{"formula": "Eu3 S8 Si2", "sg": "R3̄c", "xc": "r2SCAN", "enthalpy of formation [eV atom⁻¹]": -1.6}
{"formula": "Ag1 Au1 In2 O4", "sg": "P6̄m2", "xc": "r2SCAN", "occupation n_4d per Ag atom": 9.7, "occupied Ag 4d band center relative to the Fermi level [eV]": -3.74, "occupation n_5d per Au atom": 9.5, "occupied Au 5d band center relative to the Fermi level [eV]": -2.62, "occupation n_5s per In atom": 0.5, "occupied In 5s band center relative to the Fermi level [eV]": -6.59}
{"formula": "Pm1 Rb1 Te4", "sg": "P4/nbm", "xc": "r2SCAN+rVV10", "conduction-band effective mass [m_e]": 0.54}
{"formula": "Zr3VZn8", "sg": "R3m", "xc": "r2SCAN", "mean Bader charge on zirconium atoms [e]": 1.21, "mean Bader charge on vanadium atoms [e]": 0.61, "mean Bader charge on zinc atoms [e]": -0.53}
{"formula": "Ba2 S5 Sb1 Tl1", "sg": "Cmc2₁", "xc": "r2SCAN+rVV10", "mean Bader charge on thallium atoms [e]": 0.88, "mean Bader charge on barium atoms [e]": 1.50, "mean Bader charge on antimony atoms [e]": 1.25, "mean Bader charge on sulfur atoms [e]": -1.03}
{"formula": "Pd9 Te1 V2", "sg": "P4/mmm", "xc": "r2SCAN", "occupation n_3d per V atom": 3.6, "occupied V 3d band center relative to the Fermi level [eV]": -1.92, "occupation n_4d per Pd atom": 9.3, "occupied Pd 4d band center relative to the Fermi level [eV]": -2.93, "occupation n_5s per Te atom": 1.8, "occupied Te 5s band center relative to the Fermi level [eV]": -12.30}
{"formula": "Bi1 La2 Rb3 Te6", "sg": "C2/m", "xc": "r2SCAN+rVV10", "electric field gradient (EFG) Vzz at lanthanum nuclei [×10²¹ V/m²]": 2.51, "EFG asymmetry parameter η at the La site": 0.00, "modulus of the lanthanum nuclear quadrupole coupling e²Qq/h [MHz]": 12.5, "max. NQR freq. (La) [MHz]": 2.68, "electric field gradient (EFG) Vzz at bismuth nuclei [×10²¹ V/m²]": -8.17, "EFG asymmetry parameter η at the Bi site": 0.00}
{"formula": "Ni1 O12 Os3 Rb2", "sg": "C2", "xc": "r2SCAN", "largest on-site spin moment (sphere-integrated) [μB]": 1.39}